First-principles data

Within r²SCAN, RhNb4Ta3 (P4/mmm, #123) is found to have a mean atomic volume of 17 Å³/atom. Within LDA, a N substitutional on C (N_{C}) in Hf2MgC (R-3m, #166) (1 out of 13) is found to have a DOS within ~0.4 eV of EF of 0.483 states/eV per atom. Within r2SCANh, a neutral As vacancy (site 2 of 3) in Ga2Al4As3Sb3 (Pm) (24-atom cell) is found to have a computed highest occupied to lowest unoccupied eigenvalue gap of 0.000 eV. A neutral native Sr interstitial (Sr_{i}) in MnSrTeO6 (P312, #149) (27 atoms per supercell) was studied in HSE06, where its computed largest eigenvalue gap in the neighborhood of the Fermi level equals 2.981 eV, its computed highest occupied to lowest unoccupied eigenvalue gap equals 2.981 eV, its total magnetic moment per cell equals 11 μ_B and its maximum site-projected spin moment equals 3.442 μ_B. PtNi3Pd8 (P1, #1) was studied in GGA-PBEsol, where its DOS within ~0.4 eV of EF equals 1.598 states/eV per atom, its spin polarisation near the Fermi level equals -42.39 % and its maximum site-projected spin moment equals 0.937 μ_B. Within HSE06, the (001) facet of Ti2GeO6 (P42/mnm, #136) (thickness t = 13.2 Å) is found to have a γ_surf of 2.0 J m⁻². ordered Cd0.8Zn0.2Te (Cm, #8) was studied in GW (G0W0@r2SCAN), where its computed largest eigenvalue gap in the neighborhood of the Fermi level equals 1.552 eV and its computed highest occupied to lowest unoccupied eigenvalue gap equals 1.552 eV. As measured, Cd0.8Zn0.2Te (alloy, F-43m) has an optical gap of 1.57 eV (300 K, transmission cut-on energy, optical transmission). Within HSE06, a (11-20) slab of AuCaAs (~11 Å thick, indexed on the ordered crystal's axes, outermost As replaced by Bi) is found to have a computed bandgap energy of 0.0 eV.